Computed values

potassium tantalum niobium oxide (K₂TaNbO₆) (I4mm, no. 107) by r2SCAN -> mixing enthalpy with respect to P4mm KNbO₃ and P4mm KTaO₃ 2.522 meV atom⁻¹